{"formula": "Sr₅CaAg₄Zn₂", "sg": "C2/m", "case": "under 4 GPa", "xc": "r²SCAN", "longest distance from Zn to its first shell of neighbours [Å]": 3.235, "change in volume [%]": -9.800}
{"formula": "MgHfZnGa", "sg": "Pmmm", "case": "+0.75% (010) biaxial strain", "xc": "r²SCAN", "longest distance from Zn to its first shell of neighbours [Å]": 2.989, "strain normal to the (010) plane [%]": -0.514}
{"formula": "Cu₂ZnSnS₂Te₂", "sg": "Fmm2", "xc": "r²SCAN", "longest distance from Zn to its first shell of neighbours [Å]": 2.631}
{"formula": "Cu2ZnCdV2O8", "sg": "C2/m", "case": "+1.5% biaxial strain in the (001) plane", "xc": "r²SCAN", "longest distance from Zn to its first shell of neighbours [Å]": 2.128, "strain normal to the (001) plane [%]": -1.155}
{"formula": "CdZn₂S₃", "sg": "Cc", "case": "under 4 GPa", "xc": "r²SCAN", "longest distance from Zn to its first shell of neighbours [Å]": 2.315, "change in volume [%]": -4.872}
{"formula": "SnZn₄Se₅", "sg": "Imm2", "xc": "r²SCAN", "longest distance from Zn to its first shell of neighbours [Å]": 2.590}
{"formula": "Y₂NiZnSi₂", "sg": "Pmm2", "xc": "r²SCAN", "longest distance from Zn to its first shell of neighbours [Å]": 2.383}
{"formula": "HgZn3S2Se2", "sg": "Pm", "case": "+2% uniaxial strain along [100]", "xc": "HSE06", "longest distance from Zn to its first shell of neighbours [Å]": 2.529, "mean transverse strain [%]": -0.498}
{"formula": "Ba2MgCdZn2Se6", "sg": "C2/m", "case": "-0.8% biaxial strain in the (010) plane", "xc": "r²SCAN", "longest distance from Zn to its first shell of neighbours [Å]": 2.515, "strain normal to the (010) plane [%]": 0.469}
{"formula": "Zn₆S₅Te", "sg": "Cm", "case": "-1% strain applied along the [010] axis", "xc": "HSE06", "longest distance from Zn to its first shell of neighbours [Å]": 2.595, "mean transverse strain [%]": 0.282}
{"formula": "Cd₄Zn₂Se₂Te₃S", "sg": "P1", "case": "+2% (100) biaxial strain", "xc": "HSE06", "longest distance from Zn to its first shell of neighbours [Å]": 2.726, "strain normal to the (100) plane [%]": -1.428}
{"formula": "Hg₂MnZnS₂Se₂", "sg": "P1", "case": "+1.5% (001) biaxial strain", "xc": "r²SCAN", "longest distance from Zn to its first shell of neighbours [Å]": 2.494, "strain normal to the (001) plane [%]": -1.234}